When a C atom (in C4H10AlO4; bonded to 3 H and C; one of 2 alike) of the adsorbed product of the step O-AlMe(OiPr)* + O3 → O-AlMe(OCMe2-OOOH)* (earlier: AlMe2(OiPr) monomer binds at O-H and loses Me as CH4) on α-cristobalite SiO2(101) with 4.9 single silanols per nm² (coverage 0.61 per nm²) is calculated with r2SCAN ΔSCF on r2SCAN+rVV10 geometries (remark: not checked against measurements; the product may have lower forms), the C 1s ΔBE relative to C bound to 3 H and C in gas-phase DMAI is 0.04 eV, the initial-state part of the C 1s shift (relative to C bonded to 3 H and C in gaseous AlMe2(OiPr)) is 0.67 eV and the final-state (screening) part of the C 1s shift (relative to C bonded to 3 H and C in gaseous AlMe2(OiPr)) is -0.63 eV.
When a C atom (in CO; bonded to O, and to 2 W of the surface) of reacted CoCp(CO)2 (split into C6H5CoO (on W) and CO (on W)) on bare (110)-oriented tungsten surface (surface concentration Γ = 0.88 nm⁻²) is calculated with PBEsol ΔSCF on r2SCAN+rVV10 geometries (remark: not checked against measurements; other products may be lower), the ΔEB(C 1s) relative to C bound to O and Co in CoCp(CO)2 gas after adding Φ of the adsorbate-free surface is -2.67 eV.
We ran r2SCAN ΔSCF on r2SCAN+rVV10 geometries on a C atom (bonded to 2 F and C, and to O of the surface) of intact adsorbed hexafluorobutadiene on Ir(111) surface with a 1/4 ML (2×2) oxygen overlayer in fcc hollow sites (surface concentration Γ = 0.98 nm⁻²) (remark: not checked against measurements; at best metastable, as a reacted form is lower; a bond of the surface opens) and found that its C 1s core-level shift (CLS) referenced to C with 2 F and one C as neighbors in the free C4F6 molecule, with the surface's pre-adsorption work function added is -1.01 eV, its C 1s BE shift due to initial-state effects (reference: C attached to 2 F and one other C in an isolated C4F6 molecule, after addition of the work function of the surface without adsorbate) is 1.00 eV and its final-state relaxation component of the C 1s chemical shift referenced to C bonded to 2 F and C in the free C4F6 molecule after adding the work function of the surface without the adsorbate is -2.01 eV.
When a C atom (bonded to 2 O, and to Si of the surface) of intact adsorbed CO2 on bare, unpassivated NiSi(010) (space group No. 62, Pnma setting, b shortest) (surface concentration Γ = 0.89 nm⁻²) is calculated with RPBE ΔSCF on r2SCAN+rVV10 geometries (remark: not checked against measurements; the thin slab distorts; the surface is metastable, as it has a lower form), the ΔBE(C 1s) vs. C bonded to 2 O in gas-phase CO2, after adding the work function Φ of the adsorbate-free surface is -6.22 eV.
We ran HSE06 ΔSCF on r2SCAN+rVV10 geometries on a C atom (in C5H9O2; bonded to 2 C and O) of reacted acetylacetone (enol) (turned into C5H9O2 (with H from the slab, on Si)) on 2×1-reconstructed Si(100) slab with both atoms of every dimer singly H-terminated (surface concentration Γ = 0.85 nm⁻²) (remark: not checked against measurements; other products may be lower) and found that its C 1s CLS (ref. C in gas-phase acacH, bonded to O and 2 C, heavy-neighbour distances 1.31, 1.38 and 1.49 Å) is -2.30 eV.
When a C atom (in CH3; bonded to 3 H, and to Al of the surface) of reacted SiMe3(OH) (split into C2H7OSi (on Al and O) and CH3 (on Al)) on bare alpha-Al2O3 (0001) (surface concentration Γ = 0.73 nm⁻²) is calculated with r2SCAN ΔSCF on r2SCAN+rVV10 geometries (remark: not checked against measurements; other products may be lower), the core-level C 1s binding-energy shift (relative to C bonded to 3 H and Si in gaseous SiMe3(OH)) is -1.75 eV, the initial-state part of the C 1s shift (relative to C bonded to 3 H and Si in gaseous SiMe3(OH)) is -0.69 eV and the final-state (screening) part of the C 1s shift (relative to C bonded to 3 H and Si in gaseous SiMe3(OH)) is -1.06 eV.
We ran RPBE ΔSCF on r2SCAN+rVV10 geometries on a C atom (in C2H5Ga; bonded to 3 H and C) of reacted GaEt3 (split into C2H5Ga (on Rh) and 2 × C2H5 (on Rh)) on bare (111)-oriented rhodium surface (surface concentration Γ = 1.01 nm⁻²) (remark: not checked against measurements; other products may be lower; the hole is probably overscreened in this small cell; a charge-transfer final state, so the main line may lie higher) and found that its C 1s core-electron binding energy shift (ΔCEBE) from C bonded to 3 H and C in an isolated GaEt3 molecule, with the adsorbate-free slab's work function added is -0.41 eV.
When a C atom (bonded to H, 2 C and Ru, and to Ru of the surface) of intact adsorbed Ru(EtCp)2 on bare (110) face of RuAl (surface concentration Γ = 1.00 nm⁻²) is calculated with r2SCAN ΔSCF on r2SCAN+rVV10 geometries (remark: not checked against measurements; partly dissociated, with a bond stretched by over 18%; at best metastable, as a reacted form is lower), the EB(C 1s) + Φ(adsorbate-free surface) − EB(C 1s of C bonded to H, 2 C and Ru in gaseous Ru(EtCp)2, heavy neighbors at 1.43, 1.43 and 2.18 Å) is -0.26 eV, the initial-state part of the C 1s shift (relative to C bonded to H, 2 C and Ru in gaseous Ru(EtCp)2, 1.43, 1.43 and 2.18 Å from its heavy neighbours, after adding the adsorbate-free surface's work function) is 2.19 eV and the final-state (screening) part of the C 1s shift (relative to C bonded to H, 2 C and Ru in gaseous Ru(EtCp)2, 1.43, 1.43 and 2.18 Å from its heavy neighbours, after adding the adsorbate-free surface's work function) is -2.45 eV.